DFT results

LDA predicts that MoW3Te8 (Pm) has a density of states within about 0.4 eV of the Fermi energy of 0.288 states/eV per atom. SevenNet-0 (machine-learned potential) gives Cu3MnNi4 (I4/mmm) a heat of formation of 0.0 eV per atom. TPSS predicts that CoPtPdMn (P4mm) has a magnetic moment per atom of 1.4 μB/atom. PBE+D3(BJ) gives SnSSe (P63mc) an atomic volume of 24 A^3/atom.